Computed values

An Ir dopant on a Pd site in trigonal ZrPd₂O₆ (zirconium palladium oxide) (P-31m) (substitution level 1/6) was studied in r²SCAN+D3(BJ)-ATM, where its substitutional energy equals -0.74 eV. A Hf dopant on a Ni site in CdI2-type NiO₂ (substitution level 1/9) was studied in GW (G0W0@HSE06), where its theoretical largest energy gap near the Fermi level equals 2.725 eV and its theoretical occupied-unoccupied gap equals 2.725 eV. Within DFT (PBEsol), an I dopant on a Te site in A15 Nb₃Te (substitution level 1/8) is found to have a substitutional energy of 1.80 eV. A Ga dopant on a Zn site in cubic Sr₄Zn intermetallic (Pm-3m) (substitution level 1/8) was studied in r²SCAN+SOC, where its substitutional energy equals -0.51 eV. Within hybrid DFT (HSE06), the (100) surface plane of tetragonal SmNi₂Ge₂ (samarium nickel germanide) (I4/mmm) (4.1 Å thick film) is found to have a magnetization M of 1.22 μB/atom. In2GaSb3 (C2/m) was studied in DFT (PBEsol), where its lowest ω_opt(Γ) (< 0 if imaginary) equals 17.15 cm⁻¹. A Fe dopant on a Co site (next to 4 Co and 8 Pt) in tetragonal Co₅Pt₃Pd₂ intermetallic (P4/mmm) (10% Fe-doped) was studied in SOGGA11, where its electronic DOS in a window of about ±0.4 eV centered on the Fermi energy equals 1.226 states/eV per atom, its degree of spin polarisation around E_F equals -58.86 %, its net spin magnetic moment per cell equals 22.66 Bohr magnetons and its largest atomic spin magnetic moment equals 2.907 Bohr magnetons. Within MS0, the (110) surface plane of tetragonal Ti₂CrAg intermetallic (P4/mmm) (6.4 Å thick film) is found to have an electronic DOS in a window of about ±0.2 eV centered on the Fermi energy of 1.284 states/eV per atom.